{"formula": "diamond cubic Si", "sg": "Fd-3m", "case": "Zn on Si's site next to interstitial Na, charge -1", "xc": "r2SCAN", "remark": "such values missed their lab check; one k-point can split like atoms by about 0.3 eV; the frozen core may make Si's shifts 10 to 20% too large", "initial-state Si 2p binding-energy shift from the perfect crystal (mean over 3 atoms 2.3 Å from the defect's centre) [eV]": -0.86, "initial-state Si 2p binding-energy shift from the perfect crystal (mean over 3 atoms 3.2 Å from the defect's centre) [eV]": -0.12, "initial-state Si 2p binding-energy shift from the perfect crystal (one atom 3.5 Å from the defect's centre) [eV]": -1.03, "initial-state Si 2p binding-energy shift from the perfect crystal (mean over 3 atoms 3.7 Å from the defect's centre) [eV]": -0.08, "initial-state Si 2p binding-energy shift from the perfect crystal (mean over 2 atoms 4.0 Å from the defect's centre) [eV]": -0.38, "initial-state Si 2p binding-energy shift from the perfect crystal (mean over 3 atoms 4.8 Å from the defect's centre) [eV]": -0.41}